Calculated properties

Q: What does r2SCAN give for an O atom (bonded to 1 In and 2 Ga; 3.63 Å from the defect) at interstitial H (charge -1; as H on metal; nearest metals In at 1.8 Å, Ga at 2.3 Å, Ga at 2.9 Å, In at 3.0 Å and Ga at 3.2 Å) in amorphous In-Ga oxide (In:Ga = 1:1) (remark: not checked against measurements; a learned potential made the glass; usually not the lowest form at this charge; without the cell's charged background, about 0.2 eV higher per unit of positive charge; with the core hole its sign may differ)?
A: The O 1s binding energy shift without final-state effects, relative to the O average in the defect-free film is -0.12 eV and the ΔEB(O 1s, initial state) with respect to the same site in the defect-free cell is -0.03 eV.

Task: estimate the r2SCAN result for an O atom (bonded to 1 In and 2 Ga; 3.58 Å from the defect) at interstitial H (charge +1; as a hydroxyl; nearest metals Zn at 2.4 Å, Ga at 2.5 Å, Ga at 2.6 Å, In at 2.8 Å and In at 3.0 Å) in a-InGaZnO4 at a low density of 4.75 g/cm³ (remark: not checked against measurements; a learned potential made the glass; includes a lasting rearrangement of the glass; without the cell's charged background, about 0.2 eV higher per unit of positive charge; with the core hole its sign may differ).
Answer: O 1s binding energy shift without final-state effects, relative to the O average in the defect-free film 0.70 eV and ΔEB(O 1s, initial state) with respect to the same site in the defect-free cell 0.62 eV

Q: What does r2SCAN give for an O atom (bonded to 3 In and 1 Zn; to 3 In without the defect; 3.34 Å from the defect) at an O vacancy (charge 0; the missing O was bonded to 4 In; nearest metals In at 1.5 Å, In at 2.1 Å, In at 2.2 Å, In at 2.6 Å and Zn at 3.7 Å) in amorphous oxide with a metal composition of In:Ga:Zn = 5:1:6 (remark: not checked against measurements; a learned potential made the glass; with the core hole its sign may differ)?
A: The O 1s binding energy shift without final-state effects, relative to the O average in the defect-free film is -0.35 eV and the ΔEB(O 1s, initial state) with respect to the same site in the defect-free cell is 0.02 eV.

Q: What does r2SCAN give for an O atom (bonded to 4 In; 3.11 Å from the defect) at an O vacancy holding one H (charge +1; as H on metal; the missing O was bonded to 4 In; nearest metals In at 2.1 Å, In at 2.2 Å, In at 2.3 Å, In at 2.6 Å and In at 3.5 Å) in amorphous oxide with a metal composition of In:Ga:Zn = 10:1:1 (remark: not checked against measurements; a learned potential made the glass; without the cell's charged background, about 0.2 eV higher per unit of positive charge; with the core hole its sign may differ)?
A: The O 1s binding energy shift without final-state effects, relative to the O average in the defect-free film is 0.27 eV and the ΔEB(O 1s, initial state) with respect to the same site in the defect-free cell is 0.11 eV.